Computed values

r2SCAN+rVV10 run on hexagonal CsTlY₂Se₄ (space group P6̄m2) finished: calculated Eg (direct) = 2.66 eV, calculated energy gap including spin-orbit interaction = 1.78 eV
HSE run on triclinic CsPuH₂Cl₈ (space group P1̄) finished: calculated Eg (direct) = 2.35 eV